Compound & Symmetry & System & Functional & Computed band gap [eV] \\
\hline
ScAlN2 & C2/m & -1% uniaxial strain along [100] & r2SCAN & 1.21 \\
L12 Ni$_{3}$Cr & - & ε_[001] = -2%, uniaxial & AM05 & 0.00 \\
In$_{2}$N & No. 186 & - & PBEsol & 0.00 \\
Al$_{3}$NPAs & No. 44 & ε$_{biax}$ = -2% in the (001) plane & HSE06 & 0.79 \\
CuAgPt$_{2}$ & No. 99 & - & HSE06 & 0.00 \\
InRhRuHf & No. 216 & - & r2SCAN & 0.00 \\
AuNaF$_{2}$ & No. 166 & - & SCAN0 & 3.68 \\
Sn$_{6}$SiO$_{8}$ & No. 216 & - & LDA & 1.50 \\